[RPBE//rev-vdW-DF2] surface step Si2H6* → SiH3SiH2* + H* on the Ni termination of δ-Ni2Si(100) (cell axes b < a < c) covered beforehand with 2.9 PF3 per nm², surface cell area 1.05 nm² (remark: not checked against measurements; the layer rearranges into a higher form than its reference, and a lower one may exist; it may split as it lands): reaction energy relative to isolated adsorbed species, without coadsorbate interactions = -0.14 eV
[r2SCAN+rVV10] anatase TiO2(001) with a terminal hydroxyl coverage of 4.7 OH/nm², reaction O-Ti(NMe2)3* + O3 → O-Ti(NMe2)2(NMeCH2-OOOH)* (oxidant's insertion; following O-H* + Ti(NMe2)4 → O-Ti(NMe2)3* + HNMe2; the grafted Ti is bonded to one O of the surface), 1.28 nm² surface cell (remark: an electron probably moves on adsorption; the starting surface has a lower form; the surface has already gained unpaired spins): ΔE_ZPE of the intrinsic activation barrier (adsorbed state → TS) = -0.14 eV, change in the pre-reaction adsorption energy on including ZPE = 0.07 eV
[CCSD(T)//ωB97X-D3(BJ)] gas-phase dissociation FeCp(CO) → FeCp + CO (remark: not checked against measurements; some of this molecule's thresholds have a large triples correction; a ground state's spin is unsure): bond dissociation energy (BDE) at 0 K = 1.77 eV
[HSE06 on r2SCAN+rVV10 geometries] tetragonal (P42/nmc) HfO2 with Mg on 6.25% of the cation sites and Nb on 12.5% of the cation sites, stress-free, one quasi-random Hf26Nb4Mg2O64 cell (remark: not checked against measurements; the tetragonal cell is distorted, and is tetragonal only on average): HOMO energy relative to the polar Pca2_1 phase, anion-aligned = -0.26 eV, conduction-band-minimum shift from the polar Pca21 phase's value, anion-aligned = -0.11 eV
[r²SCAN] NiSi2 (Fm-3m), interstitial F, most stable site, F next to 8 Si and 6 Ni (remark: rough, from a coarse k-mesh): defect relaxation volume = 5.7 Å³
[binary-encounter-Bethe (BEB) theory on G0W0 levels//ωB97X-D3(BJ)] gaseous AlCl(NiPr2), name: chloro(diisopropylamido)aluminium (remark: not checked against measurements): E(σ_max) for electron-impact ionization = 70 eV
[r²SCAN] Mo at the Σ3 (112)[1-10] symmetric tilt grain boundary of bcc W, solute swapped for a W atom 1.4 Å from the plane of the boundary, one per 0.74 nm² of boundary area (remark: this method missed its lab check): segregation energy ΔE_seg from a bulk W substitutional site (negative if bound) = -0.05 eV
[r2SCAN on r2SCAN+rVV10 geometries] amorphous TiSi2O6, one triplet O2 molecule, at one cell's lowest site, centred 3.09 Å from the nearest atom of the undisturbed glass, closest contact O to O 3.04 Å (remark: not checked against measurements; a learned potential made the glass; the search can miss sites where the gas takes an electron or reacts): E(host + dissolved gas) − E(host) − E(free gas) = -0.11 eV